Within LAK on r2SCAN geometries, an O atom (bonded to 2 In, 1 Ga and 1 Zn; 2.31 Å from the defect) at interstitial H (charge +1; as a hydroxyl; nearest metals Zn at 2.4 Å, Ga at 2.5 Å, In at 2.8 Å, In at 2.9 Å and Zn at 2.9 Å) in amorphous InGaZnO4 (remark: such values missed their lab check; a learned potential made the glass; includes a lasting rearrangement of the glass) is found to have an oxygen-17 quadrupolar coupling C_Q of -3.27 MHz.